We ran RPBE on rescaled r2SCAN geometries on W (space group Im-3m) (remark: not checked against measurements) and found that its area-normalized bulk ballistic conductance G_bal/A along [10-1] at 300 K is 0.819 ×10¹⁵ S/m². When the Mg-for-Ti substitution complexed with V_O at a tetragonal PbTiO3 180° DW (wall plane (100)) (coherently strained to SrTiO3 in the ab plane, complex in the 0 charge state occupying (0.5, 0.5, 0.5) and (0.5, 0.5, 0) of the nonpolar parent structure, one every 65 Å² of wall, wall moves with no bowing or kinks allowed) is calculated with HSE06 on r2SCAN+rVV10 geometries (remark: not checked against measurements; may not be converged with the cell's length), the energy barrier for moving the defect-free domain wall over the same wall area is 0.402 eV. We ran transition-state theory on rev-vdW-DF2//r2SCAN+rVV10 on tetrakis(dimethylamido)hafnium adsorbed on a full inhibitor layer of acetic acid (bound by AcOH → C2H3O* + O* + ½ H2; 3.9 per nm²), less one molecule per cell, on bare Mo(110) (1.54 nm² cell, gas at 10 Pa) (remark: not checked against measurements; with estimated vibrations) and found that its log10 of the fractional coverage of physisorbed or chemisorbed intact molecules in equilibrium with the gas at 250 °C, not counting reactions is -5.7. When gaseous ScMe2(OH) (name: hydroxodimethylscandium) is calculated with binary-encounter-Bethe (BEB) theory on Hartree-Fock orbitals with an ωB97M-V threshold (remark: not checked against measurements; Hartree-Fock's electronic state may differ from DFT's), the total electron-impact ionization cross section at 10 eV is 0.197 Å², the total electron-impact ionization cross section at 12 eV is 0.756 Å², the total electron-impact ionization cross section at 15 eV is 2.02 Å², the total electron-impact ionization cross section at 20 eV is 4.79 Å², the total electron-impact ionization cross section at 30 eV is 8.43 Å² and the total electron-impact ionization cross section at 50 eV is 11.3 Å². When S on O's site in HfO2 (space group Pca21) (on the 4a site with 3 Hf + 1 O neighbours at a mean 2.21 Å) is calculated with DD-RSH-CAM (remark: this charge state isn't settled), the nearest-neighbour S–O distance, charge state +4 is 1.56 Å, the off-centre displacement of the S atom at charge +4 is 1.22 Å, the nearest-neighbour S–O distance, charge state +2 is 1.65 Å, the off-centre displacement of the S atom at charge +2 is 0.25 Å, the nearest-neighbour S–Hf distance, charge state 0 is 2.35 Å and the off-centre displacement of the S atom at charge 0 is 0.42 Å. We ran HSE06-D3(BJ)//r2SCAN+rVV10 on the reaction [CH3O3S]* + Hf(NMe2)4 → NMe2* + [CH3O3S]Hf(NMe2)3 (Hf(NMe2)4 = tetrakis(dimethylamido)hafnium) at a full inhibitor layer of methanesulfonic acid (bound by MeSO3H + NH2* → CH3SO3* + NH3; 3.4 per nm²) on amorphous Si3N4 with 4.3 NH2 and 4.3 NH per nm² (1.16 nm² cell) (remark: not checked against measurements; its edge-sharing tetrahedra may be unusually reactive; one patch of a glass that a learned potential made; the slab has a lower form) and found that its reaction energy before product desorption, relative to the separated reactants is -1.36 eV and its E(separated products) − E(separated reactants) is -0.43 eV. When decomposition of surface-bound CH3CCH to CH2CCH* and H* on Ru/Si-terminated CsCl-type RuSi (110) is calculated with harmonic transition-state theory on RPBE//rev-vdW-DF2, the decadic logarithm of the forward rate coefficient in s⁻¹ at 200 °C is 3.7, the decadic logarithm of the forward rate coefficient in s⁻¹ at 300 °C is 5.2, the decadic logarithm of the forward rate coefficient in s⁻¹ at 400 °C is 6.2, the log10 of the site-normalized backward rate constant in s⁻¹ at unit coverages, 300 °C is 10.3 and the log10 of the reactive sticking probability at 300 °C is -5.6. When Ge-H bond cleavage in GeH(SiH3)(OH)-H (SiGe cluster model) by aqueous HF (associative pathway, 3 additional explicit waters, etchant concentration 1 mol/L) is calculated with ωB97M-V/C-PCM//B3LYP-D4 (remark: this method missed its lab check; the change with temperature is unreliable; ωB97M-V's barriers for Ge and SiGe are far above those from measured etch rates), the base-10 logarithm of the per-bond Eyring rate in s⁻¹ at 80 °C and an etchant concentration of 1 mol L⁻¹ is -8.1. We ran r2SCAN+rVV10 on rutile-structured TiO2 with Al-for-Ti and F-for-O substitutions (1 and 1, respectively, per 16-f.u. supercell) (most stable ordering identified (Cm), optimized at zero stress) (remark: not checked against measurements) and found that its mean Ti–X distance (X = bonded atom) is 1.948 Å, its minimum bond length around Ti is 1.791 Å, its Ti effective coordination number is 5.9, its maximum displacement of titanium atoms from their ideal sites is 0.19 Å, its mean Al–X distance (X = bonded atom) is 1.900 Å and its minimum bond length around Al is 1.876 Å. When the vapor-phase conversion of Rh(CH2CHCH2)(CO)2 into RhH(CH2CHCH2)(NH2)(CO)2 via NH3 oxidative addition is calculated with PW6B95-D3(BJ)//ωB97X-D3(BJ) (remark: the same calculation in ωB97M-V missed its lab check on activation energies), the Δ‡H at 298 K (singlet PES, referenced to separated reactants) is 177.8 kJ mol⁻¹. We ran rev-vdW-DF2 on the reaction Al(CH3)3Cl* + TiCpCl2* → Ti(CH3)CpCl2* + Al(CH3)2Cl* on Al-terminated γ-TiAl(110) (remark: this method missed its lab check; a lower minimum lies just before the saddle; only an estimate, as no saddle converged) and found that its barrier height from the separately adsorbed reactants is 1.54 eV. We ran DD-RSH-CAM on O-site H in PbZrO3 (space group Pbam) (site 4g, first coordination shell of 2 Zr and 1 Pb, d_avg = 2.21 Å) (remark: this charge state isn't settled) and found that its nearest-neighbour H–Zr distance, charge state +1 is 2.19 Å, its off-centre displacement of the H atom at charge +1 is 0.47 Å, its nearest-neighbour H–Pb distance, charge state -1 is 2.11 Å and its off-centre displacement of the H atom at charge -1 is 1.07 Å. We ran r2SCAN-D4//ωB97X-D3(BJ) on F⁺ fragment ion production via e⁻ + RuF(CO)2 → Ru(CO)2 + F⁺ + 2e⁻ in the gas phase (remark: not checked against measurements) and found that its 0 K thermochemical limit for the reaction is 22.52 eV. We ran r²SCAN on NaCl-type GaN with 4.17% Mg and 2.08% Nb substitution on the cation sublattice (zero pressure, one Ga45Mg2NbN48 SQS) (remark: the same calculation in HSE06 missed its lab check) and found that its calculated band gap E_g (counting any defect levels) is 1.15 eV. When the ligand transfer F* + AlCl3 → Cl* + AlFCl2, which hands Cl to a top Zn atom (originally bonded to 4 F and 1 O) on fluorinated (10-10) facet of wurtzite-phase ZnO carrying 11.9 F per square nanometre (1.34 nm^2 surface supercell) is calculated with r2SCAN+rVV10 (remark: this method missed its lab check on barriers; a higher saddle may lie on the way; a lower path may exist; other bonds change too; the surface is metastable, as it has a lower form), the E_TS − E_intermediate is 0.56 eV, the transition state energy with respect to the separated reactants is -2.01 eV, the E_a,reverse relative to an intermediate is 1.56 eV and the overall energy barrier, desorption included (largest energy rise from any state to any later state) is 2.80 eV. We ran ωB97M-V/SMD//B3LYP-D4 on the intermediate in the aqueous cleavage of the Ge-H bond of Ge(SiH3)F2-H (a cluster model of SiGe) by HF (3 further explicit waters, etchant at 1 mol/L, associative path; at this point: adduct) and found that its WBI(Ge–H_leaving) is 0.91, its q_IAO(central Ge) is 1.12 e and its IAO charge on the leaving H is -0.10 e. When a two-atom system of uncharged He and Bi in free space (lowest-lying state found, central collision (b = 0), energy in the centre-of-mass frame) is calculated with scalar-relativistic PBE0 (remark: not checked against measurements; lacks spin-orbit coupling, which matters here), the classical turning point at 1 eV is 2.147 Å, the classical turning point at 3 eV is 1.654 Å, the classical turning point at 10 eV is 1.269 Å, the classical turning point at 30 eV is 0.996 Å and the classical turning point at 100 eV is 0.720 Å. We ran B3LYP-D4/C-PCM with 12 explicit outer waters on the C4H4NO2⁻ anion in water (singlet; ligand, in any protonation state: succinimidate) (remark: a structure keeps a stray imaginary mode) and found that its mean number of solute–H···OH₂ hydrogen bonds to the outer waters is 0.0 and its mean H-bond count with outer waters (solute as acceptor) is 6. When an O atom (neighbours Zn at 1.89 Å (which has 4 O), Zn at 1.98 Å (3 O), Zn at 2.05 Å (4 O), Zn at 2.27 Å (4 O); 2.54 Å from the defect) at an O vacancy holding two H (charge 0; as two H on metals; the missing O was bonded to 1 In and 3 Zn; nearest metals Zn at 1.8 Å, In at 2.1 Å, Zn at 2.1 Å, Zn at 2.6 Å and Zn at 3.5 Å) in a-In–Ga–Zn–O with cation ratio In:Ga:Zn = 1:1:2 is calculated with r2SCAN ΔSCF (remark: not checked against measurements; a learned potential made the glass), the ΔE_B(O 1s) with respect to the pristine-film O average is 0.15 eV. When the gas-phase dissociative electron attachment e⁻ + CF3C≡CH → CF3⁻ + C2H (parent molecule: 3,3,3-trifluoropropyne) is calculated with PBE0-D3(BJ)//ωB97X-D3(BJ) (remark: not checked against measurements), the 0 K thermochemical limit for the reaction is 3.80 eV. We ran r²SCAN on Si (space group Fd-3m) (under uniaxial tension along [221], all other stress components relaxed) and found that its smallest silicon–silicon separation at maximum stress between atoms that were neighbours at zero strain is 2.35 Å and its longest Si–Si bond length at peak stress (bonds as defined in the unstrained crystal) is 2.74 Å. When the gas-phase reaction WF6(NH2Me) → WF6 + MeNH2 is calculated with a collision-limit estimate on PBE0-D3(BJ) (remark: not checked against measurements), the log10(k∞,max/s⁻¹) at 200 °C is 11.5 and the log10(k∞,max/s⁻¹) at 300 °C is 12.7. When RuCp2 adsorbed on bare bixbyite Y2O3(111) (molecular adsorption, coverage 0.52 nm⁻²) is calculated with rev-vdW-DF2//r2SCAN+rVV10 (remark: not checked against measurements), the adsorption energy, negative when adsorption is favourable is -0.99 eV. We ran optB88-vdW//rev-vdW-DF2 on Pd5B2 (space group C2/c) (remark: not checked against measurements; counts from a falsely ferromagnetic state of an element) and found that its heat of formation at 298 K from harmonic phonons is -0.234 eV/atom.